We ran r²SCAN on tetragonal ZrNiPtZn [I-4m2] and found that its average Bader volume per Zr atom is 12.5 Å³, its average Bader volume per Ni atom is 13.9 Å³, its average Bader volume per Pt atom is 21.6 Å³ and its average Bader volume per Zn atom is 12.7 Å³.
We ran r2SCAN+U on Cr2P3O10 [P21/m] and found that its average Bader volume per Cr atom is 8.8 Å³, its average Bader volume per P atom is 2.8 Å³ and its average Bader volume per O atom is 14.5 Å³.
We ran r²SCAN on orthorhombic Mg8Pt2Ag [Imm2] and found that its average Bader volume per Mg atom is 7.4 Å³, its average Bader volume per Pt atom is 51.8 Å³ and its average Bader volume per Ag atom is 46.5 Å³.
When RbSrBrCl2 [P4/mbm] is calculated with r2SCAN+rVV10, the average Bader volume per Rb atom is 31.9 Å³, the average Bader volume per Sr atom is 18.3 Å³, the average Bader volume per Br atom is 46.4 Å³ and the average Bader volume per Cl atom is 37.4 Å³.
We ran r²SCAN on rhombohedral BaCd2(AsO4)2 [R-3] and found that its average Bader volume per Ba atom is 24.2 Å³, its average Bader volume per Cd atom is 14.0 Å³, its average Bader volume per As atom is 7.8 Å³ and its average Bader volume per O atom is 14.4 Å³.
We ran r²SCAN on tetragonal La2MgRh4P3 [P-4m2] and found that its average Bader volume per La atom is 19.8 Å³, its average Bader volume per Mg atom is 5.6 Å³, its average Bader volume per Rh atom is 19.1 Å³ and its average Bader volume per P atom is 17.4 Å³.
We ran r²SCAN on orthorhombic MnPt3Al2 [Imma] and found that its average Bader volume per Mn atom is 10.6 Å³, its average Bader volume per Pt atom is 22.0 Å³ and its average Bader volume per Al atom is 5.0 Å³.
We ran r²SCAN on tetragonal MgRuGa [I4mm] and found that its average Bader volume per Mg atom is 5.6 Å³, its average Bader volume per Ru atom is 23.7 Å³ and its average Bader volume per Ga atom is 16.7 Å³.